Simulation summary

rev-vdW-DF2 gives TlIrI6 (#148) a volume of 36.0 Å³/atom.
r2SCAN+rVV10 gives Hg2NbCl7 (#119) a volume of 26.4 Å³/atom.
r2SCAN+rVV10 gives NaSeH (#160) a volume of 18.8 Å³/atom.
vdW-DF3-opt2 gives ilmenite-type magnesium metastannate (#148) a volume of 11.4 Å³/atom.